r²SCAN run on iridium platinum beryllium silicide (Ir2Pt6BeSi3) in P-4m2 finished: calculated band gap = 0.0 eV
r²SCAN+rVV10 run on BiV3O9 in C2/c finished: E_form = -2.3 eV/atom
r²SCAN+rVV10 run on Te4S in P3_221 finished: K0 = 23 GPa
r²SCAN, from the Fermi surface run on scandium bismuth sulfide (Sc4BiS2) in Cmcm finished: ⟨ħω_p⟩ = 2.10 eV
r²SCAN run on strontium magnesium phosphide (SrMg2P2) in P-3m1, temperature: 300 finished: highest principal lattice thermal conductivity (LTC) at 300 K from an r2SCAN phonon BTE calculation = 8.07 W/m-K, average LTC at 300 K excluding isotope scattering, from r2SCAN Boltzmann transport calculations = 7.61 W/m-K, four-phonon scattering rate of heat-carrying phonons normalized to their total rate at 300 K (Boltzmann equation, r2SCAN functional) = 3.8 %, mean free path above which phonons carry half of the heat at 300 K (Boltzmann transport, r²SCAN) = 51.0 nm, BTE-calculated LTC along the a axis at 300 K using r2SCAN = 8.07 W/m-K, κ_lat,b (300 K, BTE, r2SCAN) = 8.07 W/m-K
r²SCAN run on PrCr2Si2C in P4/mmm (remark: 4f moments left out) finished: magnetic moment = 0.0 μ_B/atom
r²SCAN run on Cu6Zn6Al intermetallic in Fmm2 finished: rigidity modulus = 68 GPa, E = 173 GPa
LDA run on PdAl2 intermetallic in Fm-3m finished: atomic volume = 17 A^3/atom
Meep, on r²SCAN with the gap of HSE06 run on titanium niobium oxide (TiNb3O6) in P6_322 finished: wire-grid polarizer extinction ratio at 365 nm = 22.6 dB, transmittance of the wire-grid polariser at a wavelength of 365 nm = 69 %
r²SCAN run on aluminum vanadate (AlVO4) in C2/m finished: E_form = -2.9 eV/atom
AMSET without the carriers' screening of phonons (r²SCAN's bands fitted to HSE06's, with spin-orbit coupling) run on BaAgScTe3 in Cmcm, temperature: 600, bands: hse06, carriers: electrons, doping: 19 finished: Seebeck coefficient calculated with AMSET at 600 K and an electron concentration of 10¹⁹ cm⁻³ = -347 μV/K, maximum n-type power factor at 600 K (AMSET) = 4.2 μW/(cm K²), maximum n-type power factor along the best axis at 600 K (AMSET) = 10.5 μW/(cm K²), n-type power factor anisotropy at 600 K (AMSET, best-axis peak over worst-axis value at the same doping) = 16.7, maximum figure of merit zT under electron doping at 600 K using an assumed lattice thermal conductivity = 0.21
r²SCAN+rVV10 run on Li2In4AlAs3Se4 in I-4m2 finished: magnetic moment = 0.0 μ_B/atom